DFT results

Q: What does RPBE//rev-vdW-DF2 give for surface-bound SiCl2N(CH3)2 on silicon-terminated C54-TiSi2(111) (remark: the same calculation in rev-vdW-DF2 missed its lab check)?
A: The formation energy (against CH4(g), NH3(g), SiH4(g), HCl(g) and H2(g)) is 0.35 eV.

Q: What does a collision-limit estimate on ωB97M(2)//PBE0-D3(BJ) give for the gas-phase reaction [GaHCl2]2 → 2 GaHCl2 (remark: not checked against measurements)?
A: The log10 of an upper bound on the high-pressure rate constant in s⁻¹ (200 °C) is 7.5, the log10 of an upper bound on the high-pressure rate constant in s⁻¹ (300 °C) is 9.4 and the log10 of an upper bound on the high-pressure rate constant in s⁻¹ (400 °C) is 10.7.

Q: What does HSE give for oxygen vacancy near the a-HfO2/a-InGaZnO4 interface (1.9 Å into the amorphous HfO2 from interface 1, total charge +2, reaction: H in the O vacancy + H on a nearby anion → the vacancy + H2) (remark: one path at one site in one model; not checked against measurements)?
A: The reverse barrier is 0.44 eV.

Q: What does optB88-vdW//r²SCAN+rVV10 give for the reaction HfCp2Cl2 → Hf(C5H5)2Cl* + Cl* (HfCp2Cl2 = dichlorobis(cyclopentadienyl)hafnium) at a full inhibitor layer of acetylacetone (enol) (bound by Hacac → C5H7O2* + ½ H2; 2.7 per nm²) on bare W(110) (1.48 nm² cell) (remark: not checked against measurements; other bonds change too; the inhibitors move aside, over an unknown barrier)?
A: The transition-state energy (relative to the separated reactants) is -0.08 eV and the activation barrier (from the adsorbed state) is 0.58 eV.

Task: estimate the unimolecular rate theory on PBE0-D3(BJ) result for gaseous Al(CH3CH(CH2)CH3)Br2 (partial pressure 10 Pa in 100 Pa of N2) (remark: the same calculation in ωB97M-V missed its lab check on main-group rates).
Answer: log10 of the total one-step unimolecular decomposition rate in s⁻¹ (100 °C) -3.4, log10 of the total one-step unimolecular decomposition rate in s⁻¹ (200 °C) -0.1, log10 of the total one-step unimolecular decomposition rate in s⁻¹ (300 °C) 2.2, log10 of the total one-step unimolecular decomposition rate in s⁻¹ (400 °C) 3.7 and temperature at which the total one-step unimolecular decomposition rate reaches 0.01 s⁻¹ 135 °C

Task: estimate the LAK on r²SCAN geometries result for an In atom (with a share of the trapped electrons; neighbours O at 2.21, 2.23, 2.28 and 2.49 Å; nearest metal Zn at 2.86 Å; 4.08 Å from the defect) at interstitial H (charge -1; as a hydroxyl; nearest metals Ga at 2.3 Å, Ga at 2.4 Å, Zn at 2.6 Å, Zn at 2.6 Å and Zn at 2.6 Å) in amorphous oxide with a metal composition of In:Ga:Zn = 2:1:1 (remark: such values missed their lab check, which had only other elements; a learned potential made the glass; it may ionize in a larger cell; metals trap two of the electrons, and in HSE06 such forms are almost never as stable as charge +1; the sign means little, as η is near 1).
Answer: quadrupole coupling C_Q of ¹¹⁵In -179 MHz and field-gradient asymmetry η 0.80

Q: What does transition-state theory on rev-vdW-DF2//r²SCAN+rVV10 give for the reaction Si-H* + B2H6 → Si-B2H5* + H2 on Si(100)-(2×1):H with one H per dimer atom (in-plane cell area 1.18 nm², pressure of the gas 10 Pa) (remark: this method missed its lab check on sticking probabilities; a lower path may exist; other bonds change too)?
A: The Arrhenius activation energy of the reaction from the adsorbed state (250 °C) is 1.31 eV, the log10 of the rate constant of the reaction from the adsorbed state in s⁻¹ (250 °C) is -0.1, the log10 of the reverse rate constant in s⁻¹ (250 °C) is 12.1 and the log10 of the reaction probability per collision (250 °C) is -13.6.

Q: What does vdW-DF2 give for 1,4-di-tert-butyl-1,4-diazabutadiene adsorbed on bare Cu(111) (molecularly adsorbed at 0.67 per nm²) (remark: the same calculation in r2SCAN+rVV10 missed its lab check)?
A: The adsorption energy (negative if bound) is 0.33 eV.

Task: estimate the HSE06-D3(BJ)//r²SCAN+rVV10 result for the reaction MoCl5 → MoCl4* + Cl* at a full inhibitor layer of butylphosphonic acid (bound by BuPO3H2 + OH* → PC4H10O3* + H2O; 3.4 per nm²) on amorphous TiO2 with 4.1 OH per nm² (1.46 nm² cell) (remark: not checked against measurements; a higher saddle may lie on the way; an unconfirmed saddle; one patch of a glass that a learned potential made).
Answer: transition-state energy (relative to the separated reactants) 0.46 eV, activation barrier (from the adsorbed state) 1.37 eV and shift of the transition-state energy by the inhibitor (inhibited less uninhibited surface, each at its best site) 2.03 eV

Task: estimate the r²SCAN result for O_i defect in amorphous In-Ga-Zn oxide, cation ratio In:Ga:Zn = 5:1:6 (at a site where it rests at charge 0 as a peroxide ion, with O bonded to In at 2.24 Å, In at 2.31 Å, Zn at 2.42 Å, and O bonded to In at 2.20 Å, In at 2.31 Å, In at 2.35 Å) (remark: a learned potential made the glass; not checked against measurements, and a related check on crystals missed; a single hole may be bound too weakly; one site in one model).
Answer: effective correlation energy U -0.48 eV

Q: What does r²SCAN give for an O atom (neighbours Zn at 1.95 Å (which has 4 O), Zn at 1.96 Å (4 O), Zn at 2.00 Å (2 O), Zn at 2.24 Å (5 O); 3.77 Å from the defect) at an O vacancy holding one H (charge -1; as H on metal; the missing O was bonded to 4 Zn; nearest metals Zn at 1.8 Å, Zn at 1.9 Å, Zn at 2.2 Å, Zn at 2.8 Å and Zn at 3.4 Å) in a-In-Zn-O (cation ratio In:Zn = 1:5) (remark: such values missed their lab check; a learned potential made the glass; it may ionize in a larger cell; metals trap two of the electrons, and in HSE06 such forms are almost never as stable as charge +1; the sign means little, as η is near 1)?
A: The quadrupole coupling C_Q of ¹⁷O is -3.34 MHz and the field-gradient asymmetry η is 0.89.

Task: estimate the HSE06 (relaxed in HSE06) result for V_O in amorphous In-Ga-Zn-O (In:Ga:Zn = 10:1:1 at. ratio) (number of atoms: 177, sample index: 2, Fermi level: CBM, reference: ½O2) (remark: a learned potential made the glass; not checked against measurements).
Answer: lowest formation energy plus long-range migration barrier (charge +2) 2.46 eV

Q: What does HSE06 on r²SCAN geometries give for a Zn atom (neighbours O at 1.92, 2.02, 2.05 and 2.43 Å; H at 1.70 Å; nearest metal Ga at 3.13 Å; 1.7 Å from the defect) at interstitial H (charge 0; as H on metal; nearest metals Zn at 1.7 Å, Ga at 2.5 Å, Ga at 2.8 Å, Ga at 2.9 Å and In at 2.9 Å) in amorphous In-Ga-Zn oxide (In:Ga:Zn = 1:2:1) (remark: a learned potential made the glass; the isotropic part lacks core polarization; this form is never the stable one in HSE06)?
A: The isotropic ⁶⁷Zn hyperfine coupling is 34.7 MHz, the principal ⁶⁷Zn hyperfine value (smallest in size) is 22.4 MHz, the principal ⁶⁷Zn hyperfine value (middle in size) is 22.7 MHz and the principal ⁶⁷Zn hyperfine value (largest in size) is 59.1 MHz.

Task: estimate the HSE result for a defect pair of Al at the Hf position and F at the O position in ordered Hf0.5Zr0.5O2 in Pc (alloy with ordered site occupancies, energetically preferred defect structure taken separately for each charge) (remark: not checked against measurements).
Answer: transition level above valence band (-1/-2) 5.47 eV, pressure coefficient of the transition level's height above the valence band (-1/-2) 16 meV/GPa and pressure coefficient of the transition level's depth below the conduction band (-1/-2) -5 meV/GPa

Task: estimate the r²SCAN result for an In atom (bonded to 6 O at 2.08 to 2.40 Å) in amorphous form of InGaZnO4 (melt-quench model no. 6, without defects) (remark: such values missed their lab check, which had only other elements; a learned potential made the glass; the sign means little, as η is near 1).
Answer: quadrupole coupling C_Q of ¹¹⁵In 168 MHz and field-gradient asymmetry η 0.90

Task: estimate the scalar-relativistic Hartree-Fock result for a pair of neutral Tc and Lu atoms in vacuum (ΔE = E_pair − ΣE_atom, lowest electronic state identified) (remark: not checked against measurements).
Answer: interaction energy (0.35 Å apart) 10213.7 eV, interaction energy (0.4 Å apart) 6989.4 eV, interaction energy (0.45 Å apart) 4893.7 eV, interaction energy (0.5 Å apart) 3433.0 eV, interaction energy (0.6 Å apart) 1792.7 eV and interaction energy (0.7 Å apart) 1013.8 eV